First-principles data

## Bi2Sc2K2S [I4/mmm, no. 139]
rVV10 results
electronic density of states near the Fermi level (within about 0.2 eV): 0.222 states/eV per atom

## MgMnCoPt [F-43m]
LDA results
electronic density of states near the Fermi level (within about 0.2 eV): 0.462 states/eV per atom
average vF: 1.960 10⁵ m/s
spin polarisation near the Fermi level: 59.33 %
max. atomic spin moment ms: 2.884 μB

## AlFeSi2 [Cmcm, no. 63], +1.5% [001] uniaxial strain
TPSS results
electronic density of states near the Fermi level (within about 0.2 eV): 0.354 states/eV per atom

## In4Ag5Ni [C2/m, no. 12], (001) biaxial strain, ε = -1.2%
HSEsol results
electronic density of states near the Fermi level (within about 0.2 eV): 0.334 states/eV per atom
strain energy: 2.011 meV per atom
mean in-plane stress (negative in compression): -1.427 GPa

## MoSi4C5 [R3m]
PBEsol+SOC results
electronic density of states near the Fermi level (within about 0.2 eV): 0.137 states/eV per atom

## AlCo2Ti [Fm-3m, no. 225], in the TiPt2Al lattice
r2SCAN results
remark: doubtful
electronic density of states near the Fermi level (within about 0.2 eV): 0.975 states/eV per atom
average vF: 2.240 10⁵ m/s
spin polarisation near the Fermi level: -37.67 %
max. atomic spin moment ms: 1.251 μB

## AgPt4Sr2Sb3 [P-4m2, no. 115], under uniaxial strain of -4.5% in the [001] direction, other dimensions fixed
PBEsol results
remark: doubtful
electronic density of states near the Fermi level (within about 0.2 eV): 0.365 states/eV per atom

## Al2PAs [P4/mmm, no. 123]
r²SCAN+D3(BJ) results
electronic density of states near the Fermi level (within about 0.2 eV): 0.303 states/eV per atom
average vF: 5.726 10⁵ m/s

## CoFeV2 [P4/mmm, no. 123]
LDA results
electronic density of states near the Fermi level (within about 0.2 eV): 1.501 states/eV per atom
average vF: 1.985 10⁵ m/s
spin polarisation near the Fermi level: 41.31 %
max. atomic spin moment ms: 1.068 μB

## AgSc2 [I4/mmm, no. 139], in the Ti2Ag lattice
r²SCAN+rVV10 results
electronic density of states near the Fermi level (within about 0.2 eV): 1.579 states/eV per atom
average vF: 2.634 10⁵ m/s

## AlNi2Mn [P4/mmm, no. 123]
PBEsol results
electronic density of states near the Fermi level (within about 0.2 eV): 0.512 states/eV per atom
average vF: 3.653 10⁵ m/s
spin polarisation near the Fermi level: -36.37 %
Hill shear modulus: 80.04 GPa
aggregate Young's modulus Y (VRH): 208.6 GPa
max. atomic spin moment ms: 3.272 μB

## ZrAgGa [P63/mmc]
revTPSS results
electronic density of states near the Fermi level (within about 0.2 eV): 0.794 states/eV per atom